{"compound": "monoclinic MoNbTa₃S₁₀", "space_group": "Cm", "system": "substitutional Se impurity at the S site (Se_S) (site 7 of 10), 1 in every 30 substituted", "method": "HSE06+D3(BJ)", "remark": "doubtful: the cells may differ in a second way, such as a distortion that only some of them made, so their differences needn't come from the stated change", "near-Fermi-level density of states (DOS, window half-width ≈ 0.4 eV) [states/eV per atom]": 0.406}
{"compound": "CoIn", "space_group": "P6/mmm", "system": "Mg substituting for In (site 2 of 2), 1 in 18", "method": "DFT-PBEsol", "near-Fermi-level density of states (DOS, window half-width ≈ 0.4 eV) [states/eV per atom]": 1.086, "spin polarisation near the Fermi level [%]": -59.58, "maximum atom-resolved spin moment [μB]": 1.056}
{"compound": "orthorhombic Ga₆Fe₆Mn", "space_group": "Immm", "system": "neutral Mn on the Ga site (Mn_Ga) (6-fold site), supercell of 26 atoms", "method": "DFT-HSE06", "near-Fermi-level density of states (DOS, window half-width ≈ 0.4 eV) [states/eV per atom]": 0.300, "spin polarisation near the Fermi level [%]": -30.18, "total spin magnetic moment of the cell [μB]": 41.45, "maximum atom-resolved spin moment [μB]": 4.111}
{"compound": "TiMoGe4", "space_group": "F222", "method": "DFT-r2SCAN", "near-Fermi-level density of states (DOS, window half-width ≈ 0.4 eV) [states/eV per atom]": 0.421}
{"compound": "tetragonal Ti₈N₄O", "space_group": "P4̄m2", "system": "neutral N vacancy (V_N) (site 1 of 3), supercell of 26 atoms", "method": "DFT-PBEsol", "near-Fermi-level density of states (DOS, window half-width ≈ 0.4 eV) [states/eV per atom]": 0.634}
{"compound": "trigonal AlCo₂Si₂", "space_group": "P3̄m1", "method": "HSE12s", "near-Fermi-level density of states (DOS, window half-width ≈ 0.4 eV) [states/eV per atom]": 0.226}
{"compound": "HfTiSn", "space_group": "P63/mmc", "method": "optB88-vdW", "near-Fermi-level density of states (DOS, window half-width ≈ 0.4 eV) [states/eV per atom]": 0.865}
{"compound": "Ni2Zr2Ge3", "space_group": "P21/m", "system": "Au substituting for Ni, 1 in 8", "method": "DFT-PBEsol", "near-Fermi-level density of states (DOS, window half-width ≈ 0.4 eV) [states/eV per atom]": 0.487}
{"compound": "beta-MoB2", "space_group": "R-3m", "method": "DFT (LDA)", "near-Fermi-level density of states (DOS, window half-width ≈ 0.4 eV) [states/eV per atom]": 0.296}
{"compound": "hexagonal Rh₆LaGe₄", "space_group": "P6̄m2", "system": "neutral N at an interstitial site (Nᵢ), supercell of 33 atoms", "method": "rev-vdW-DF2", "near-Fermi-level density of states (DOS, window half-width ≈ 0.4 eV) [states/eV per atom]": 0.434}
{"compound": "hcp Al", "space_group": "P63/mmc", "method": "DFT-r2SCAN", "near-Fermi-level density of states (DOS, window half-width ≈ 0.4 eV) [states/eV per atom]": 0.389}
{"compound": "tetragonal AlPdPt₂", "space_group": "P4/mbm", "system": "substitutional Hg impurity at the Al site (Hg_Al), 1 in every 8 substituted", "method": "DFT (LDA)", "near-Fermi-level density of states (DOS, window half-width ≈ 0.4 eV) [states/eV per atom]": 0.593}
{"compound": "trigonal Pd₂SbTe₃", "space_group": "P3̄", "system": "neutral Pd on the Sb site (Pd_Sb), supercell of 36 atoms", "method": "DFT-r2SCAN", "near-Fermi-level density of states (DOS, window half-width ≈ 0.4 eV) [states/eV per atom]": 0.427}
{"compound": "tetragonal Zr₂Si", "space_group": "I4/mcm", "system": "substitutional Ru impurity at the Si site (Ru_Si), 1 in every 8 substituted", "method": "HSE03", "near-Fermi-level density of states (DOS, window half-width ≈ 0.4 eV) [states/eV per atom]": 0.614}
{"compound": "tetragonal Mn₂CrSi", "space_group": "P4/mmm", "system": "neutral Cr vacancy (V_Cr), supercell of 32 atoms", "method": "optB86b-vdW", "remark": "doubtful", "near-Fermi-level density of states (DOS, window half-width ≈ 0.4 eV) [states/eV per atom]": 0.941, "spin polarisation near the Fermi level [%]": -25.07, "total spin magnetic moment of the cell [μB]": 4.942, "maximum atom-resolved spin moment [μB]": 0.959}
{"compound": "Ti8C6SbAs", "space_group": "P2/m", "method": "DFT-PBEsol", "near-Fermi-level density of states (DOS, window half-width ≈ 0.4 eV) [states/eV per atom]": 0.537, "energy of mixing ΔE_mix (reference states: Ti₄C₃As and Ti₄C₃Sb, both in space group R3̄m) [meV/atom]": 7.980}
{"compound": "La5Ga4Al", "space_group": "P4/mmm", "method": "DFT (LDA)", "near-Fermi-level density of states (DOS, window half-width ≈ 0.4 eV) [states/eV per atom]": 0.656}
{"compound": "trigonal Nb₂CN", "space_group": "P3m1", "method": "DFT-HSE06", "near-Fermi-level density of states (DOS, window half-width ≈ 0.4 eV) [states/eV per atom]": 0.299}
{"compound": "orthorhombic PtCo₅Mn₆", "space_group": "Immm", "system": "neutral Co vacancy (V_Co) (site 2 of 3), supercell of 24 atoms", "method": "vdW-DF-cx", "near-Fermi-level density of states (DOS, window half-width ≈ 0.4 eV) [states/eV per atom]": 0.892, "spin polarisation near the Fermi level [%]": 67.32, "total spin magnetic moment of the cell [μB]": 47.25, "maximum atom-resolved spin moment [μB]": 3.005}
{"compound": "AuAg2GeSe4", "space_group": "I-4", "system": "Sb substituting for Ag (site 2 of 2), 1 in 8", "method": "DFT-HSE06", "near-Fermi-level density of states (DOS, window half-width ≈ 0.4 eV) [states/eV per atom]": 0.364}
{"compound": "cubic antiperovskite ZnFe₃C", "system": "substitutional Au impurity at the Zn site (Au_Zn), 1 in every 8 substituted", "method": "r²SCAN+rVV10", "near-Fermi-level density of states (DOS, window half-width ≈ 0.4 eV) [states/eV per atom]": 0.772, "spin polarisation near the Fermi level [%]": -55.59, "maximum atom-resolved spin moment [μB]": 2.493}
{"compound": "α-Ti₃C₂Si", "system": "substitutional Lu impurity at the Ti site (Lu_Ti) (6-fold site), 1 in every 24 substituted", "method": "DFT-PBEsol", "near-Fermi-level density of states (DOS, window half-width ≈ 0.4 eV) [states/eV per atom]": 0.297}
{"compound": "Ba2AuN2", "space_group": "P-1", "system": "neutral N vacancy, 30-atom cell", "method": "DFT-HSE06", "near-Fermi-level density of states (DOS, window half-width ≈ 0.4 eV) [states/eV per atom]": 0.330}
{"compound": "monoclinic Ni₄MoTiSi₉", "space_group": "Cm", "system": "neutral Ni vacancy (V_Ni) (site 4 of 4), supercell of 45 atoms", "method": "DFT-HSE06", "near-Fermi-level density of states (DOS, window half-width ≈ 0.4 eV) [states/eV per atom]": 0.312}
{"compound": "monoclinic Cu₄Ag", "space_group": "C2/m", "system": "substitutional Fe impurity at the Cu site (Fe_Cu), 1 in every 24 substituted", "method": "HISS", "near-Fermi-level density of states (DOS, window half-width ≈ 0.4 eV) [states/eV per atom]": 0.201, "spin polarisation near the Fermi level [%]": -2.28, "total spin magnetic moment of the cell [μB]": 3.031, "maximum atom-resolved spin moment [μB]": 3.053}
{"compound": "tetragonal Cu₃AsTe₄", "space_group": "I4̄2m", "method": "DFT-r2SCAN", "near-Fermi-level density of states (DOS, window half-width ≈ 0.4 eV) [states/eV per atom]": 0.389}
{"compound": "tetragonal Ru₄TaHf₃", "space_group": "P4/mmm", "system": "neutral Ru vacancy (V_Ru) (14-fold site), supercell of 32 atoms", "method": "r²SCAN+SOC", "remark": "doubtful", "near-Fermi-level density of states (DOS, window half-width ≈ 0.4 eV) [states/eV per atom]": 0.413}
{"compound": "triclinic ReW₃SSe₇", "space_group": "P1", "method": "rVV10", "remark": "doubtful: the cell's symmetry or starting geometry may have kept it from a lower structure", "near-Fermi-level density of states (DOS, window half-width ≈ 0.4 eV) [states/eV per atom]": 0.218}
{"compound": "trigonal CuRh₃Ti₂", "space_group": "P3̄m1", "method": "DFT-PBEsol", "near-Fermi-level density of states (DOS, window half-width ≈ 0.4 eV) [states/eV per atom]": 0.431}
{"compound": "rhombohedral Mo₃S₃I", "space_group": "R3̄", "method": "DFT-PBEsol", "near-Fermi-level density of states (DOS, window half-width ≈ 0.4 eV) [states/eV per atom]": 0.473}
{"compound": "trigonal GaAgSc", "space_group": "P31m", "system": "neutral Ga vacancy (V_Ga), supercell of 27 atoms", "method": "HSE12s", "near-Fermi-level density of states (DOS, window half-width ≈ 0.4 eV) [states/eV per atom]": 0.420}
{"compound": "MoWO3", "space_group": "R3c", "method": "DFT-HSE06", "near-Fermi-level density of states (DOS, window half-width ≈ 0.4 eV) [states/eV per atom]": 0.090}